DFT results

gaseous MgBr⁺, singlet, cation of: magnesium monobromide
functional: ωB97X-D3(BJ)
Mg-Br distance: 2.242 Å